crystal; space group; case; theory; result
InGaS2; -; sheet, on the lattice of InGaSe2; r²SCAN; "mean distance to the nearest neighbour 2.483 Å; height between the outermost atoms 4.726 Å; mean distance from the S site to its 3 nearest neighbours 2.483 Å"
SrZn2As2; P-3m1; on the lattice of SrMn2As2; GGA-PBEsol; "mean distance to the nearest neighbour 2.534 Å; mean distance from the Zn site to its 4 nearest neighbours 2.453 Å"
monoclinic ordered Cs0.5Rb0.5ScSe2; C2/m, No. 12; -1.5% axial strain along [001] at fixed cross-section; GGA-PBE; "mean distance to the nearest neighbour 2.922 Å; shortest distance from Se to its first shell of neighbours 2.738 Å; longest distance from Se to its first shell of neighbours 2.775 Å"
tetragonal Sn2RbPCl6; P4/mmm, No. 123; biaxially strained by +2.4% in the (100) plane, cell otherwise fixed; GGA-PBEsol; "mean distance to the nearest neighbour 2.907 Å; shortest distance from P to its first shell of neighbours 3.787 Å; longest distance from P to its first shell of neighbours 4.080 Å"
trigonal Hf3La2SrO9; P-3m1, No. 164; in the unit cell of SrLa2Ti3O9; GGA-PBEsol; "mean distance to the nearest neighbour 2.104 Å; mean distance from the Hf site to its 6 nearest neighbours 1.953 Å"
tetragonal Ni3CoSi8; P4/mmm, No. 123; biaxially strained by +2% in the (001) plane, cell otherwise fixed; GGA-PBE; "mean distance to the nearest neighbour 2.360 Å; shortest distance from Co to its first shell of neighbours 2.356 Å; longest distance from Co to its first shell of neighbours 2.356 Å"
Mg2Pb3S4Se; Imm2; +3% biaxial strain in the (001) plane, other dimensions held; GGA-PBEsol; "mean distance to the nearest neighbour 2.772 Å; shortest distance from Pb to its first shell of neighbours 2.838 Å; longest distance from Pb to its first shell of neighbours 3.194 Å"
tetragonal IrAl2; I4/mcm, No. 140; in the unit cell of Al2Cu; GGA-PBE; "mean distance to the nearest neighbour 2.542 Å; mean distance from the Ir site to its 10 nearest neighbours 2.561 Å"
rhombohedral ordered Sn0.125Si0.875; R3, No. 146; in the unit cell of GeSi7; GGA-PBEsol; "mean distance to the nearest neighbour 2.353 Å; mean distance from the Sn site to its 4 nearest neighbours 2.577 Å"
tetragonal ordered HgS0.8Te0.2; I-4m2, No. 119; biaxially strained by +3% in the (100) plane, cell otherwise fixed; r²SCAN; "mean distance to the nearest neighbour 2.656 Å; shortest distance from S to its first shell of neighbours 2.624 Å; longest distance from S to its first shell of neighbours 2.654 Å"
trigonal ZrWSe2Te2; P3m1, No. 156; in the unit cell of WReSe2Te2; rev-vdW-DF2; "mean distance to the nearest neighbour 2.681 Å; mean distance from the Zr site to its 6 nearest neighbours 2.718 Å"
wurtzite indium monoarsenide; P63mc, No. 186; biaxially strained by +2.4% in the (11-20) plane, cell otherwise fixed; DFT-LDA; "mean distance to the nearest neighbour 2.647 Å; shortest distance from In to its first shell of neighbours 2.647 Å; longest distance from In to its first shell of neighbours 2.672 Å"